Simulation summary

When Ta(HBr)(NH)* → Ta(NH)* + HBr* on the N-terminated ε-TaN(10-11) surface is calculated with optB88-vdW//rev-vdW-DF2 (remark: this method puts whole depositions too far uphill), the reaction energy E_rxn, non-interacting separate adsorbates is -0.24 eV.
We ran ωB97M-V/SMD//B3LYP-D4 on the breaking of the Si-N bond by OH⁻(aq) in SiN_x modeled as the cluster Si(NHSiH3)(OH)2-NHSiH3 (3 further explicit waters, etchant at 1 mol/L, associative path) (remark: this method missed its lab check; the change with temperature is unreliable; ωB97M-V's Si-N barriers are far below those from measured etch rates) and found that its largest free energy barrier at 80 °C measured from the reactants or any preceding minimum is 66.1 kJ/mol and its log10 of the Eyring rate constant per bond (s⁻¹) at 80 °C and 1 M etchant is 3.1.
We ran DFT (r2SCAN) on an O atom (neighbours Ga at 1.96 Å (which has 5 O), In at 2.10 Å (6 O), In at 2.27 Å (5 O), In at 2.37 Å (4 O); 2.84 Å from the defect) at an O vacancy (charge +1; the missing O was bonded to 2 In and 1 Ga; nearest metals In at 2.0 Å, Ga at 3.1 Å, In at 3.1 Å, Ga at 3.2 Å and Ga at 3.2 Å) in a-In-Ga-O (cation ratio In:Ga = 1:1) (remark: not checked against measurements; a learned potential made the glass; this form is never the stable one in HSE06) and found that its ¹⁷O isotropic hyperfine coupling constant is -68.7 MHz, its smallest-magnitude ¹⁷O A-tensor principal component is -59.6 MHz, its principal value of A(¹⁷O) with the second-largest magnitude is -59.6 MHz and its largest-magnitude principal value of the ¹⁷O hyperfine tensor is -86.9 MHz.
When the reaction TiCpCl2* → TiCl2* + (Cp)* on Si-terminated C49-TiSi2(021) (axes a < c < b) is calculated with harmonic transition-state theory on RPBE//rev-vdW-DF2 (remark: a much lower path may exist; DFT didn't follow the whole path), the log10 of the reverse reaction rate per site in s⁻¹ at unit coverages and 300 °C is 8.6.
When TiCu4 (space group Pnma) (r2SCAN structure, axes b < a < c) is calculated with DFT (r2SCAN), the resistivity–mean free path product for transport along a, constant-λ approximation is 17.6 ×10⁻¹⁶ Ω m², the product of bulk resistivity and electron mean free path for current along b, with constant mean free path is 12.4 ×10⁻¹⁶ Ω m², the (ρ₀λ)_c, constant mean free path is 18.9 ×10⁻¹⁶ Ω m² and the ρλ (constant λ, from direction-averaged σ) is 15.7 ×10⁻¹⁶ Ω m².
When the reaction O-H* + Hf(MeCp)2Me(OMe) → O-Hf(MeCp)2(OMe)* + CH4 (Hf(MeCp)2Me(OMe) = methoxo(methyl)bis(methylcyclopentadienyl)hafnium) at a full inhibitor layer of (dimethylamino)trimethylsilane (bound by SiMe3(NMe2) + H* → SiC3H9* + C2H7N; 2.8 per nm²), less one molecule per cell, on amorphous SiO2 with 4.1 OH per 100 Å² of surface (1.45 nm² cell, gas at 10 Pa) is calculated with transition-state theory on optB88-vdW//r2SCAN+rVV10 (remark: not checked against measurements; one patch of a glass that a learned potential made; the slab has a lower form; with estimated vibrations), the log10 of the site-normalized net reaction rate in s⁻¹ at 150 °C, with competing channels neglected is -5.9, the log10 of the site-normalized net reaction rate in s⁻¹ at 250 °C, with competing channels neglected is -5.4 and the log10 of the site-normalized net reaction rate in s⁻¹ at 350 °C, with competing channels neglected is -5.2.
We ran ωB97M-V//ωB97X-D3(BJ) on the gas-phase abstraction pathway from PtF6 + CH3 to PtF5 + CH3F (remark: spin-contaminated) and found that its Eckart tunnelling factor κ at 100 °C for the highest TS is 1, its Eckart tunnelling factor κ at 200 °C for the highest TS is 1, its Eckart tunnelling factor κ at 300 °C for the highest TS is 1 and its Eckart tunnelling factor κ at 400 °C for the highest TS is 1.
When an O atom (bonded to 3 Hf at 2.01 to 2.16 Å; 4.6 Å into the amorphous HfO2 from the SiO2/HfO2 interface nearest the channel's upper face) in a stack of Si(001)/SiO2/HfO2 structure with aluminum incorporated in the gate dielectric is calculated with PBEsol ΔSCF on HSE06 geometries (remark: atoms' shifts narrowly missed their lab check; one small model of the interface; a final state kept from drawing electrons into an empty level; includes this model's interface dipole), the O 1s XPS chemical shift referenced to the mean line in the interior of the amorphous SiO2 above the channel is -0.99 eV, the ΔE_init(O 1s) relative to the mean binding energy inside the a-SiO2 on the channel's upper face is 0.41 eV and the O 1s BE shift due to final-state effects, relative to the average line inside the amorphous SiO2 layer on the upper side of the channel is -1.40 eV.